compound	case	method	remark	E_ads (negative for stable adsorption) [eV]
Te(tBu)2 adsorbed on α-cristobalite SiO2(101) with 4.9 single silanols per nm²	undissociated, 0.61 molecules/nm²	rev-vdW-DF2//r²SCAN+rVV10	the same calculation in r2SCAN+rVV10 missed its lab check	-0.74